[DFT (r2SCAN)] θ-Al2O3: most intense Raman peak = 252 cm^-1, area percentage of the strongest Raman peak = 27, Raman efficiency (strongest line) = 8.7 ×10⁻⁹ per cm per sr, total Raman scattering efficiency = 32 ×10⁻⁹ per cm per sr, average ion-clamped dielectric constant = 2.97 [experimental value: Al2O3 (phase not stated): electronic permittivity = 3.1 (from n squared)]
[r²SCAN+rVV10 and r²SCAN] ordered Mg0.5Cd0.5Te in No. 26: most intense Raman peak = 60 cm^-1, area percentage of the strongest Raman peak = 55, Raman efficiency (strongest line) = 250 ×10⁻⁹ per cm per sr, total Raman scattering efficiency = 450 ×10⁻⁹ per cm per sr, average ion-clamped dielectric constant = 5.97
[DFT (r2SCAN)] SrSiO3 in P-1: most intense Raman peak = 636 cm^-1, area percentage of the strongest Raman peak = 24, Raman efficiency (strongest line) = 26 ×10⁻⁹ per cm per sr, total Raman scattering efficiency = 110 ×10⁻⁹ per cm per sr, average ion-clamped dielectric constant = 2.73
[r²SCAN+U and r²SCAN] CoAsO4 in No. 109: most intense Raman peak = 845 cm^-1, area percentage of the strongest Raman peak = 36, Raman efficiency (strongest line) = 590 ×10⁻⁹ per cm per sr, total Raman scattering efficiency = 1600 ×10⁻⁹ per cm per sr, average ion-clamped dielectric constant = 5.85
[DFT (r2SCAN)] C15 YFe2 in No. 227: most intense Raman peak = 181 cm^-1
[r²SCAN+rVV10 and r²SCAN] WTe2 in P-6m2: most intense Raman peak = 183 cm^-1, area percentage of the strongest Raman peak = 89, Raman efficiency (strongest line) = 3700 ×10⁻⁹ per cm per sr, total Raman scattering efficiency = 4200 ×10⁻⁹ per cm per sr, average ion-clamped dielectric constant = 13.54
[DFT (r2SCAN)] wurtzite-derived Mg2SbN3: most intense Raman peak = 741 cm^-1, area percentage of the strongest Raman peak = 30, Raman efficiency (strongest line) = 400 ×10⁻⁹ per cm per sr, total Raman scattering efficiency = 1300 ×10⁻⁹ per cm per sr, average ion-clamped dielectric constant = 4.99
[DFT (r2SCAN)] C15 HfCo2 in Fd-3m: most intense Raman peak = 137 cm^-1